Simulation summary

When In1 Nb1 S1 Se1 [P3m1] is calculated with DFT (r2SCAN), the σ_abs/V for a small spherical nanoparticle in water at λ = 400–700 nm is 15 μm²/μm³ and the σ_abs/V for a small spherical nanoparticle in water at λ = 700–1350 nm is 8.9 μm²/μm³.
We ran DFT (r2SCAN) on Ag2 Ba1 Ga1 In1 [Imm2] and found that its 450 nm reflectance is 59 %, its 550 nm reflectance is 64 %, its 633 nm reflectance is 62 % and its 650 nm reflectance is 64 %.
We ran r2SCAN+U on Cr1 La1 O6 Sn1 [P-31c] and found that its size of the Cr NMR quadrupolar coupling C_Q is 38.1 MHz, its frequency of the uppermost Cr NQR line is 19.0 MHz, its Sn-site V_zz is 3.89 ×10²¹ V/m², its EFG asymmetry (Sn) is 0.00, its O-site V_zz is 3.74 ×10²¹ V/m² and its EFG asymmetry (O) is 0.94.
When the 119Sn nuclear gamma resonance (NGR) spectrum of Cs3 Cu1 Sn4 [Pmmn] is calculated with DFT (r2SCAN), the mean isomer shift δ with respect to CaSnO₃ or SnO₂ is 2.27 mm/s.